First-principles data

Within rev-vdW-DF2, CHC(O)O adsorbed on Ir(111) is found to have a net Bader charge on the adsorbate of -0.68 e, a work function change on adsorption (one adsorbate per 1.03 nm²) of 0.76 eV and a highest harmonic wavenumber of the adsorbate of 2945 cm-1.